First-principles data

| formula | space group | functional | result |
|---|---|---|---|
| ScUTe3 | No. 63 | HSE06 | computed band gap in one spin channel 0.34 eV |
| BaPt(BO3)2 | No. 148 | r2SCAN | elastic stiffness constant C11 221 GPa; elastic stiffness constant C12 89.5 GPa; elastic stiffness constant C13 90.6 GPa; elastic stiffness constant C33 131 GPa; elastic stiffness constant C44 34.7 GPa; elastic stiffness constant C14 19.7 GPa |